Simulation summary

transition-state theory on HSE06-D3(BJ)//r2SCAN+rVV10 gives the reaction Ru(tmm)(CO)3 → Ru(tmm)(CO)2* + CO (Ru(tmm)(CO)3 = tricarbonyl(trimethylenemethane)ruthenium) at a full inhibitor layer of octylphosphonic acid (bound by OctPO3H2 + OH* → PC8H18O3* + H2O; 0.7 per nm²) on methylated amorphous SiO2 with 2.8 Si-CH3/nm² and 1.4 OH/nm² (model of SiOCH) (at a gas pressure of 10 Pa, in a 1.45 nm² simulation cell) (remark: not checked against measurements; a spectator ligand has slipped on or left its metal; from a constrained structure, not a true saddle; one patch of a glass that a learned potential made; the constraint may raise the top; the slab may have a lower form; the true top may be higher; with estimated vibrations) a log10 of the rate constant of the reaction from the adsorbed state in s⁻¹ (250 °C) of -10.6.